First-principles data

We ran HSE06 hybrid DFT on orthorhombic ZnPt$_{3}$Sb$_{2}$ (#63) (with the lattice vectors of Pt$_{3}$BiSb$_{2}$) and found that its density of states within about 0.4 eV of the Fermi energy is 0.338 states/eV per atom.